RaB2SnO6 in R-3, S substituting for O, 1 in 18 by rMS-RPBEl -> calculated widest gap near the Fermi level 3.649 eV, calculated gap between filled and empty levels 3.649 eV
SiO2 in C2/c, point defect Br_O (site 1 of 3), doped with 4.17% bromine by HISS (remark: doubtful) -> calculated widest gap near the Fermi level 3.357 eV; vs experiment: undoped SiO2 (α-quartz, P3121): band gap 8.9 eV
CsLi3Ta2Nb2S12 in C2/m by MACE-MPA-0 (machine-learned potential) -> formation energy -0.86 eV/atom
NbWSe2Te2 in Cm, Bi substituting for Se (site 1 of 4), 25% Bi by rev-vdW-DF2 (remark: doubtful: the average over energy may be far from the value at the Fermi level itself, and can even change the other way) -> density of states within about 0.4 eV of the Fermi level 0.637 states/eV per atom
BiSF in P6_3mc by r²SCAN+rVV10 -> formation energy -1.40 eV/atom
SrGaSi in P-6m2 by r²SCAN+rVV10 -> formation energy -0.57 eV/atom
SrMgLaIn in F-43m, (110) face, slab thickness = 5.6 Å by HSE03 (remark: doubtful: it includes the strain energy of another functional's geometry) -> surface energy 0.57 J/m2
Rh2Al2Ge in P-3m1 by HSE06 -> density of states within about 0.4 eV of the Fermi level 0.326 states/eV per atom
CsScCdBr6 in P312, point defect S_Br, 1/18 substitution by vdW-DF2 -> calculated widest gap near the Fermi level 1.964 eV, calculated gap between filled and empty levels 0.463 eV
NbS in P3m1, point defect In_Nb, 1/18 substitution by PET-OMAD-S (machine-learned potential) -> substitution energy 2.91 eV
Sn2MnTe4 in C2/m, (110) surface, 11.7 Å film by HSE06 -> calculated band gap 0.00 eV
Hf2Ge in I4/mcm, (101) face, slab thickness = 10.2 Å by HSE03 (remark: doubtful: it includes the strain energy of another functional's geometry) -> surface energy 2.14 J/m2
calcium-intercalated graphite (CaC6), (10-10) face, slab thickness = 6.2 Å by r²SCAN+D3(BJ) (remark: doubtful) -> density of states within about 0.2 eV of the Fermi level 0.234 states/eV per atom
Y5SiSe4 in I4/m, (100) surface, 18.1 Å film by LDA (remark: doubtful: it includes the strain energy of another functional's geometry) -> surface energy 1.16 J/m2
Zr6RuTeSe in P-6 by HSE12s -> longitudinal speed of sound in a polycrystal 5.331 km/s, transverse speed of sound in a polycrystal 2.951 km/s, elastic Debye temperature 357.6 K
Ga3AlP4 in C222_1, point defect In_Al, 1/8 substitution by HSE06 -> substitution energy 0.96 eV